Simulation summary

formula & symmetry & system & experimental value & method & remark & result \\
\hline
ZrO$_{2}$ (zirconium dioxide) & C2/m, monoclinic & - & ZrO2 (phase not stated): formation enthalpy -258.2 kcal/mol (298 K) & PBEsol & - & E$_{form}$ -3.5 eV/atom \\
Sn$_{3}$GaPt$_{2}$Ca$_{2}$ & Cm, monoclinic & P = 1 GPa & - & r2SCAN & - & density of states within about 0.2 eV of the Fermi energy 0.291 states/eV per atom \\
Mg2Ru3O8 & C2/m & - & - & MACE-MPA-0 (machine-learned potential) & doubtful: the cell is unstable against strain in DFT & polycrystalline shear modulus in the Voigt-Reuss-Hill approximation 35.12 GPa; modulus of elasticity (Hill average) 95.04 GPa; VRH Poisson's ratio 0.353; longitudinal acoustic velocity (polycrystalline average) 5.379 km/s; polycrystalline shear wave velocity 2.564 km/s; Debye temperature derived from elastic moduli 380.7 K \\
SnMn$_{3}$ & Pm-3m, cubic & - & - & LDA & not the ground state & E$_{form}$ 0.3 eV/atom \\